DFT results

Task: estimate the rSCAN result for NbGe₂ [I4/mmm, No. 139] (remark: doubtful: it includes the strain energy of another functional's geometry).
Answer: formation enthalpy -0.3 eV per atom
When NbGe2 (P6222) is measured, the formation enthalpy is -20.8 kcal/mol (298 K).

Q: What does LDA give for SnPt2Se6 [R-3] (remark: doubtful: it includes the strain energy of another functional's geometry)?
A: The formation enthalpy is -0.4 eV per atom.

Q: What does optB88-vdW give for Pb₂HgSn₃S₆ [C2/m, No. 12]?
A: The formation enthalpy is -0.6 eV per atom.

Q: What does r2SCAN give for MoSnO₄ [P2₁3, No. 198]?
A: The formation enthalpy is -1.9 eV per atom.

Q: What does WC give for KRb₃Br₄F₄ [Amm2, No. 38] (remark: doubtful: it includes the strain energy of another functional's geometry)?
A: The formation enthalpy is -1.9 eV per atom.

Task: estimate the LDA result for ordered Sn₀.₅Si₂.₅As₄ [Pm, No. 6].
Answer: formation enthalpy 0.2 eV per atom

Task: estimate the PET-OMAD-S (machine-learned potential) result for chalcopyrite In₀.₅Ga₀.₅P.
Answer: formation enthalpy -0.3 eV per atom

Q: What does r2SCAN give for CaCuGa₂Si [Imm2, No. 44]?
A: The formation enthalpy is -0.4 eV per atom.

Q: What does HSE06 give for Ba₂RuGaO₆ [Fm-3m, No. 225] (remark: not the ground state)?
A: The formation enthalpy is -2.0 eV per atom.

Q: What does PET-MAD-S 1.6 (machine-learned potential) give for Al5Sb3Se3 [Pmm2]?
A: The formation enthalpy is -0.5 eV per atom.

Q: What does HSE06 give for ZnCd₂Ge₃As₆ [C2, No. 5]?
A: The formation enthalpy is -0.1 eV per atom.

Task: estimate the PBEsol result for Sr₂ScSbO₆ [I4/m, No. 87].
Answer: formation enthalpy -2.8 eV per atom

Q: What does PBEsol give for ZnY₃C [Pm-3m, No. 221]?
A: The formation enthalpy is -0.3 eV per atom.

Task: estimate the r2SCAN result for Nb₂CN [Pmmn, No. 59].
Answer: formation enthalpy -0.9 eV per atom

Task: estimate the LDA result for Hf₃C₂ [P-3m1, No. 164].
Answer: formation enthalpy -0.9 eV per atom

Task: estimate the LDA result for CsLi₂As [R-3m, No. 166].
Answer: formation enthalpy -0.6 eV per atom

Q: What does r2SCAN give for ordered NiSe₀.₂₅Te₀.₇₅ [R3m, No. 160]?
A: The formation enthalpy is -0.1 eV per atom.

Task: estimate the LDA result for W₂Ti₂S₇Se [P3m1, No. 156] (remark: doubtful: it includes the strain energy of another functional's geometry).
Answer: formation enthalpy -1.1 eV per atom

Q: What does PET-OMat-S (machine-learned potential) give for Zr3Sb [Pm-3m]?
A: The formation enthalpy is -0.4 eV per atom.

Task: estimate the PET-OMat-S (machine-learned potential) result for Ta₃VPd₄ [I4mm, No. 107].
Answer: formation enthalpy -0.3 eV per atom

Q: What does r2SCAN give for ordered Zr₃In₀.₅Ga₀.₅ [Pm-3, No. 200]?
A: The formation enthalpy is -0.3 eV per atom.

Task: estimate the AM05 result for YSc3Ag4 [P4/mmm] (remark: doubtful: it includes the strain energy of another functional's geometry).
Answer: formation enthalpy -0.3 eV per atom

Q: What does HSE06 give for ordered W₀.₅Mo₀.₅O₂ [Cmmm, No. 65] (remark: doubtful: it includes the strain energy of another functional's geometry)?
A: The formation enthalpy is -1.8 eV per atom.

Task: estimate the r2SCAN+rVV10 result for ordered Sn₀.₄Si₀.₆ [Imm2, No. 44].
Answer: formation enthalpy 0.2 eV per atom

Q: What does r2SCAN give for Cd₂Zn₂SeTe₃ [Cm, No. 8]?
A: The formation enthalpy is -0.6 eV per atom.

Task: estimate the r2SCAN result for HfTiZnGa [I-4m2, No. 119].
Answer: formation enthalpy -0.4 eV per atom

Q: What does PBEsol give for Hf₂Zr₄BC₃ [C2, No. 5] (remark: doubtful: it relaxed to a cell whose proportions differ from the given one's by over 8%)?
A: The formation enthalpy is -0.7 eV per atom.

Task: estimate the r2SCAN result for Ga₅Al₂As₄Sb₃ [R3m, No. 160].
Answer: formation enthalpy -0.3 eV per atom

Q: What does SevenNet-l3i5 (machine-learned potential) give for Mg₂SiGeSb₄ [I-4, No. 82]?
A: The formation enthalpy is 0.0 eV per atom.

Q: What does TPSS give for SrScPt₂Ga₄ [Amm2, No. 38] (remark: doubtful: it includes the strain energy of another functional's geometry)?
A: The formation enthalpy is -0.7 eV per atom.

Task: estimate the r2SCAN+rVV10 result for HfTa3Ga4Sb4 [I4mm].
Answer: formation enthalpy -0.2 eV per atom

Task: estimate the LDA result for Ba₂SrSiCl₂ [Immm, No. 71].
Answer: formation enthalpy -1.6 eV per atom